DFT results

According to rev-vdW-DF2, the band of the symmetric C-H stretch of CH3 bonded to Si (one mode per cell) at the reacting site after the step SiH3CH3(g) → SiH2CH3* + H* (at the two atoms of one dimer (bare Si and bare Si)) on clean Si₀.₂₅Ge₀.₇₅(001)-2×1 slab (simulation cell of 2.5 nm²) (remark: not checked against measurements; the product may have lower forms) has an I_IR per cell (E ⊥ surface) of 0.0 km/mol.
At the rev-vdW-DF2 level, Al(acac)(CH₃)(ads) → Al(CH₃)(ads) + acac(ads) on NiAl(100) with Al termination (acac: acetylacetonate) (remark: this method puts whole depositions too far uphill) shows a ΔE_rxn (species adsorbed separately) of 0.06 eV.
According to PBE0-D3(BJ)//ωB97X-D3(BJ), the gas-phase dissociative ionization e⁻ + Zr(NMe2)2(OH)2 → Zr(NMe2)(OH)2 + NMe2⁺ (rearranged) + 2 e⁻ (remark: not checked against measurements) has an E_th (thermochemical, 0 K) of 9.41 eV.
According to LAK on r²SCAN geometries, a Ga atom (bonded to 5 O; 3.63 Å from the defect) at an O vacancy holding one H (charge +1; as H on metal; the missing O was bonded to 1 In and 2 Zn; nearest metals Zn at 1.8 Å, In at 2.0 Å, Zn at 2.6 Å, Zn at 3.4 Å and Zn at 3.4 Å) in amorphous InGaZnO_x (In/Ga/Zn molar ratio 2/1/3) (remark: such values missed their lab check; a learned potential made the glass) has a ⁷¹Ga quadrupole coupling constant (C_Q) of 15.7 MHz.
According to DD-r²SCAN, the yttrium–copper complex (Y_{Hf}–Cuᵢ) in monoclinic HfO₂ (P2₁/c) (charge-state-specific ground-state geometry) (remark: the supercell may bias an open shell's anisotropy; not checked against measurements) has a dΔE_f/dε for (001) in-plane biaxial strain (positive in tension), q = +1, ε_F = 0 at the VBM of -250 meV/% and a dE_f/dε (uniaxial stress ∥ [100], tensile ε > 0, q = +1, E_F = E_VBM) of -113 meV/%.
At the RPBE//r²SCAN+rVV10 level, the etch step Br2(g) → Br (on 1 O) + Br (on 1 Zr) (Br2 breaking its Br-Br bond) on pristine (1̄11) facet of monoclinic-phase ZrO₂ (in-plane cell area of 1.33 nm²) (remark: not checked against measurements; a lower path may exist) shows an activation energy E_a with respect to the adsorbed reactant state of 0.54 eV, an E_TS (relative to separated reactants) of 0.52 eV and a ΔE‡_rev of 0.11 eV.
At the rev-vdW-DF2 level, atomic H on Ir (111) pre-dosed with Me-amd at 2.5 nm⁻² (1.61 nm² cell, Me-amd: N,N'-dimethylacetamidinate) (remark: this method missed its lab check on clean surfaces) shows an E_form (ref. H₂(g)) of -0.49 eV.
At the ωB97M-V/C-PCM//B3LYP-D4 level, the aqueous cleavage of the Zn-O bond of Zn(OH)(H2O)2-OZn(OH)(H2O)2 (a cluster model of an oxide of In, Ga, Zn or Sn, such as IGZO or ITO) by HF2⁻ with NH4⁺ (etchant conc. 1 M, its parts pre-associated, 3 added explicit waters, alternate to the lowest path located, metal takes up the entering group first) (remark: this method missed its lab check; the metal has fewer neighbors than in many solids, so may react far more easily than its film; the metal may hold too few waters; ωB97M-V's barriers on metals are below measured ones; forms with a further bridge, which can be much lower, were left out) shows an overall free-energy barrier ΔG‡ (25 °C, largest climb from the reactants or any earlier minimum) of 74.2 kJ/mol.
According to DD-r²SCAN + one-dimensional multiphonon theory with HSE06 coupling, an osmium dopant on a germanium site (Os_{Ge}) in rutile GeO₂ (spin state with total moment 3 μB for defect charge +1 and 2 μB for defect charge 0) (remark: the spin is unsure; other routes probably dominate; such values missed their lab check badly, and real capture can be far faster) has a direct NMP electron capture cross section, 300 K, charge state +1 of 9.4e-24 cm².
At the optB88-vdW//rev-vdW-DF2 level, CH₃N(CH₃)CH₂CH(O)N(CH₃)CH₃* dissociation to CH₃N(CH₃)CH₂CHN(CH₃)CH₃* + O* at the (0001) surface of cobalt (remark: the same calculation in rev-vdW-DF2 missed its lab check) shows a reaction barrier measured from the adsorbed reactant of 0.57 eV.
At the PBEsol on r²SCAN geometries level, Be solute in TiC (titanium carbide) (Fm3̄m) (chemical potentials bounded by the elemental phases or spontaneous vacancy formation, competing compounds not considered) (remark: the same calculation in r2SCAN missed its lab check; this route is in doubt) shows an equilibrium activation energy Q for diffusion via Ti vacancies in the Ti-rich limit, measured from its lowest-energy site of 10.08 eV and an activation energy for Ti-vacancy-mediated diffusion at equilibrium under C-rich conditions, referenced to the most stable site of 8.44 eV.
According to PBEsol on rescaled r²SCAN geometries, the Pt-O complex (substitutional Pt and off-center substitutional O on two Ni sites) in NiSi (nickel silicide) (Pnma) (MnP-type structure, 96-site supercell, pair separation 3.42 Å, ideal site separation 3.34 Å, 1 shared host neighbour(s), O coordinated by 3 Si) (remark: not checked against measurements; may include binding to the vacancy beside O; the interaction reaches far, so further shells and periodic images may matter) has an E_bind (> 0 attractive, < 0 repulsive) of 0.128 eV.
According to GGA-PBEsol, Ni randomly substituted for Ta in Ta (Im3̄m) (12.0 for every 100 atomic sites of the perfect crystal) has a closest Ni···Ni contact of 2.67 Å, a smallest separation between any nickel atom and its nearest tantalum neighbour of 2.56 Å and a closest Ta···Ta contact of 2.67 Å.
At the PBE0-D3(BJ)/SMD//B3LYP-D4 level, Ga–P oxidation by Cl₂(aq) in GaP modeled as the Ga(OH)₂(H₂O)-PH₂ cluster (stepwise oxidative pathway, 1 M etchant, 3 added explicit waters) (remark: this method missed its lab check; includes the metal's uptake of water; the metal may hold too few waters) shows a Gibbs energy of the intermediate relative to the separated reactants (with the bond whole and no new group other than water on the metal after the oxidant has split, 25 °C) of -218.2 kJ/mol.
According to r²SCAN, the Ge-Ge + 2H complex at a regular bond near the nitrided GeO₂/Ge(001) interface (in the germanium, 1.1 Å away from interface 2) (remark: one site in one model; one charge is only metastable; the same calculation in HSE06 missed its lab check) has an E_t − E_v (+1/0), Ge of -0.42 eV.
According to rev-vdW-DF2, an ordered monolayer of the amine C18H39N (R-NH2 → RNH2*, R = octadecyl) on clean MgO(100) surface (coverage 3.79 molecules nm⁻², 1 per surface cell) (remark: this kind of calculation missed its lab check; such changes were mostly too negative) has a WF shift vs. uncoated substrate (flat-band vacuum-level step) of -1.29 eV.
At the LAK on r²SCAN geometries level, BP:Ge (F-43m, [Ge] = 2.7×10²¹ cm⁻³, 6.25% of the B sublattice) (neutral dopants on a regular lattice, r2SCAN cell of the dopant-free crystal, SOC off) (remark: the same calculation in HSE06 missed its lab check) shows a calculated carrier-induced bandgap shift at matched electron density (undoped host, uniform neutralising background) of -0.023 eV, a m*_opt (undoped host + jellium, same electron concentration) of 0.451 m₀ and an intraband plasma frequency of the pure host at equal electron doping with a homogeneous neutralizing background of 2.86 eV.
At the ωB97M-V/SMD//B3LYP-D4 level, the aqueous reaction in which H₂SO₅ oxidizes the silicon–silicon bond of Si(OH)₂-Si on an edge of the hydrogen-capped ten-silicon cage representing the silicon (100) face (stepwise oxidation by 1 molar preassociated etchant with 3 added explicit waters) (remark: this method missed its lab check) shows an overall free-energy barrier ΔG‡ (25 °C, largest climb from the reactants or any earlier minimum) of 80.0 kJ/mol and a decadic logarithm of the Eyring–Polanyi rate per bond in s⁻¹ at 25 °C with the pre-formed etchant complex at 1 mol dm⁻³ of -1.2.
According to HSE06 at r²SCAN's lattice, a sulfur dopant on a silicon site (S_{Si}) in 4H-SiC (4H polytype, charge +2, C3v symmetry, local vibrational mode: the 2nd highest of 3, mostly of atoms other than the defect's S, 2-fold degenerate, in a phonon gap) (remark: its lab check passed, but had no case like this) has a harmonic vibrational frequency of 716 cm^-1.
According to rev-vdW-DF2, the band of the Si-O stretch of OH bonded to Si (the 3rd highest in wavenumber of 3 such; one mode per cell) at the reacting site before the step O-H* + O-SiMe2(NMe2)* → (O)2SiMe2* + HNMe2 (earlier: SiMe2(NMe2)2 binds at O-H and loses NMe2 as HNMe2) on amorphous SiO2 with 4.1 OH per nm² (1.5 nm² cell) (remark: such values missed their lab check in r2SCAN+rVV10; one small patch, and a learned potential made the glass) has a harmonic frequency of 904 cm^-1.
At the r²SCAN level, a Ga atom (bonded to 4 O; 2.24 Å from the defect) at interstitial H (charge -1; as H on metal; nearest metals In at 1.8 Å, Ga at 2.2 Å, Zn at 2.6 Å, Zn at 2.7 Å and Ga at 2.9 Å) in amorphous InGaZnO_x (In/Ga/Zn molar ratio 5/1/6) (remark: not checked against measurements; a learned potential made the glass; usually not the lowest form at this charge; without the cell's charged background, about 0.2 eV higher per unit of positive charge; with the core hole its sign may differ) shows a ΔE_B(Ga 1s, initial state) with respect to the pristine-film Ga average of 0.38 eV and an initial-state chemical shift of the Ga 1s XPS binding energy from the same atom's defect-free value of -0.01 eV.
At the r²SCAN+rVV10 level, the etch step (*Ge)2(*GeH)Ge(OH) + HF(g) + HF(g) → (*Ge)2(*GeH)GeF + HF(g) + H2O(g) (HF replacing OH, with a second HF as the proton's relay) on dimerized Ge(100)-(2×1) with one OH at the same end of every dimer in the row and one H at the opposite end (at the Ge coordinated before reaction to one O (1.80 Å) and three Ge (2.44, 2.45, 2.52 Å), the 1.80 Å bond breaking, 1.28 nm² cell) (remark: its k-points omit Γ, so the gap may be too wide) shows a calculated gap between the highest occupied and lowest unoccupied levels of the thin slab before reaction, including surface states of 1.40 eV, a calculated gap between the highest occupied and lowest unoccupied levels of the thin slab at the TS, including surface states of 1.34 eV and a calculated electronic gap of the thin product slab (surface states included, no gas-phase products present) of 1.40 eV.
At the PBE0-D3(BJ)//ωB97X-D3(BJ) level, the gas-phase reaction GeHF₃ + HF → GeF₄ + H₂ shows a reaction enthalpy ΔH_r (298 K) of -27.0 kJ/mol.
At the r²SCAN level, vacancy-mediated niobium diffusion in MoN (molybdenum nitride) (Pnma) (on the Mo site, paired with a V_Mo, axes b < c < a, rich limits from the pure elements or spontaneous vacancy formation, competing phases ignored) (remark: this method missed its lab check; the perfect host can distort, which makes this less sure; diffusion in real samples may be far faster) shows a diffusion activation energy at the equilibrium vacancy concentration under Mo-rich conditions of 3.69 eV and a diffusion activation energy at the equilibrium vacancy concentration under N-rich conditions of 2.67 eV.